{"compound": "amorphous SiO2 surface with an OH density of 4.1 nm⁻²", "system": "reaction O-H* + Ta(NMe2)5 → O-Ta(NMe2)4* + HNMe2 (Ta(NMe2)5 = pentakis(dimethylamido)tantalum) at a full inhibitor layer of bis(dimethylamino)dimethylsilane (bound by SiMe2(NMe2)2 + H* → SiC4H12N* + C2H7N; 2.1 per nm²), 1.45 nm² cell", "method": "rev-vdW-DF2//r2SCAN+rVV10", "remark": "not checked against measurements; an unconfirmed saddle; one patch of a glass that a learned potential made; the slab has a lower form", "transition-state energy (relative to the separated reactants) [eV]": 0.61, "activation barrier (from the adsorbed state) [eV]": 1.37, "shift of the transition-state energy by the inhibitor (inhibited less uninhibited surface, each at its best site) [eV]": 1.71}
{"compound": "amorphous HfO2 with 6.7 OH per nm²", "system": "reaction O-H* + HfCp(NMe2)3 → O-Hf(C5H5)(NMe2)2* + HNMe2 (HfCp(NMe2)3 = (cyclopentadienyl)tris(dimethylamido)hafnium) at a full inhibitor layer of butanoic acid (bound by nPrCOOH + OH* → C4H7O2* + H2O; 5.0 per nm²), less one molecule per cell,, 1.19 nm² cell", "method": "ωB97M-V//r2SCAN+rVV10", "remark": "not checked against measurements; a surface atom is drawn up, over an unknown barrier; an unconfirmed saddle; one patch of a glass that a learned potential made", "transition-state energy (relative to the separated reactants) [eV]": 0.78, "activation barrier (from the adsorbed state) [eV]": 1.94, "shift of the transition-state energy by the inhibitor (inhibited less uninhibited surface, each at its best site) [eV]": 2.58}
{"compound": "amorphous Si3N4 surface with 4.3 NH2 nm⁻² and 4.3 NH nm⁻²", "system": "reaction RuO4 → RuO4* (in which the surface's Si-N bond parts) at a full inhibitor layer of trichloro(propyl)silane (bound by Si(nPr)Cl3 + H* → SiC3H7Cl2* + HCl; 2.6 per nm²), less one molecule per cell,, 1.16 nm² cell", "method": "rev-vdW-DF2//r2SCAN+rVV10", "remark": "not checked against measurements; a structure isn't fully relaxed; from a constrained structure, not a true saddle; its edge-sharing tetrahedra may be unusually reactive; its electronic state is in doubt; one patch of a glass that a learned potential made; the slab has a lower form", "transition-state energy (relative to the separated reactants) [eV]": 3.10, "activation barrier (from the adsorbed state) [eV]": 3.51, "shift of the transition-state energy by the inhibitor (inhibited less uninhibited surface, each at its best site) [eV]": 2.77}
{"compound": "bare Ru(0001) slab", "system": "reaction Hf(NMe2)4 → Hf(NMe2)3* + NMe2* (Hf(NMe2)4 = tetrakis(dimethylamido)hafnium) at a full inhibitor layer of 3-hexyne (bound by hexyne → C6H9* + ½ H2; 3.2 per nm²), less one molecule per cell,, 1.57 nm² cell", "method": "rev-vdW-DF2//r2SCAN+rVV10", "remark": "not checked against measurements; from a constrained structure, not a true saddle", "transition-state energy (relative to the separated reactants) [eV]": 1.66, "activation barrier (from the adsorbed state) [eV]": 2.24, "shift of the transition-state energy by the inhibitor (inhibited less uninhibited surface, each at its best site) [eV]": 4.22}
{"compound": "pristine TiN(100)", "system": "reaction [C6H13S]* + Ru(EtCp)2 → EtCp* + [C6H13S]Ru(EtCp) (Ru(EtCp)2 = bis(ethylcyclopentadienyl)ruthenium) at a full inhibitor layer of hexanethiol (bound by HexSH → C6H13S* + ½ H2; 5.6 per nm²), less one molecule per cell,, 1.78 nm² cell", "method": "optB88-vdW//r2SCAN+rVV10", "remark": "not checked against measurements; from a constrained structure, not a true saddle", "transition-state energy (relative to the separated reactants) [eV]": 5.15, "activation barrier (from the adsorbed state) [eV]": 6.04}
{"compound": "amorphous Al2O3 surface with an OH density of 7.2 nm⁻²", "system": "reaction O-H* + GaMe3 → O-GaMe2* + CH4 (GaMe3 = trimethylgallium) at a full inhibitor layer of aniline (bound by aniline + OH* → C6H6N* + H2O; 4.5 per nm²), less one molecule per cell,, 1.11 nm² cell", "method": "optB88-vdW//r2SCAN+rVV10", "remark": "not checked against measurements; a higher saddle may lie on the way; one patch of a glass that a learned potential made; the slab has a lower form", "transition-state energy (relative to the separated reactants) [eV]": 0.32, "activation barrier (from the adsorbed state) [eV]": 1.34, "shift of the transition-state energy by the inhibitor (inhibited less uninhibited surface, each at its best site) [eV]": 1.17}
{"compound": "bare Cu(111) slab", "system": "reaction Zr(NMe2)4 → C8H23N4Zr* + H* (by C-H scission; Zr(NMe2)4 = tetrakis(dimethylamido)zirconium) at a full inhibitor layer of acetic acid (bound by AcOH → C2H3O2* + ½ H2; 6.7 per nm²), 1.48 nm² cell", "method": "rev-vdW-DF2//r2SCAN+rVV10", "remark": "not checked against measurements; an unconfirmed saddle; the inhibitors move aside, over an unknown barrier", "transition-state energy (relative to the separated reactants) [eV]": 0.87, "activation barrier (from the adsorbed state) [eV]": 1.35, "shift of the transition-state energy by the inhibitor (inhibited less uninhibited surface, each at its best site) [eV]": 1.55}
{"compound": "bare W(110) slab", "system": "reaction [C2H5O]* + Hf(OtBu)4 → OtBu* + [C2H5O]Hf(OtBu)3 (Hf(OtBu)4 = tetrakis(tert-butoxo)hafnium) at a full inhibitor layer of ethanol (bound by EtOH → C2H5O* + ½ H2; 6.7 per nm²), less one molecule per cell,, 1.48 nm² cell", "method": "r2SCAN+rVV10", "remark": "not checked against measurements; from a constrained structure, not a true saddle; the reference layer relaxed to a lower form", "transition-state energy (relative to the separated reactants) [eV]": 4.04, "activation barrier (from the adsorbed state) [eV]": 4.98}